First-principles data

harmonic transition-state theory on RPBE//rev-vdW-DF2 gives the reaction Ti(N(CH3)2)3(Cp)* → Ti(CH3NCH2)(N(CH3)2)2(Cp)* + H* on Si-terminated C49-TiSi2(021) (axes a < c < b) (remark: the reactant is unbound in this method, so this means little) a log₁₀ of the forward rate constant kf (s⁻¹) at 200 °C of 11.9, a log₁₀ of the forward rate constant kf (s⁻¹) at 300 °C of 12.1 and a log₁₀ of the forward rate constant kf (s⁻¹) at 400 °C of 12.1.

harmonic transition-state theory on r²SCAN+rVV10//rev-vdW-DF2 gives the decomposition of surface-bound HCO to surface-bound CO and hydrogen adatom on Ir(100) (remark: the same calculation in rev-vdW-DF2 missed its lab check on barriers; the saddle is mainly another motion than the bond's breaking) a log₁₀ of the forward rate constant kf (s⁻¹) at 200 °C of 5.7, a log₁₀ of the forward rate constant kf (s⁻¹) at 300 °C of 7.2, a log₁₀ of the forward rate constant kf (s⁻¹) at 400 °C of 8.3 and a lg(k_rev/s⁻¹) at 300 °C, site-normalised, unit coverages of -3.5.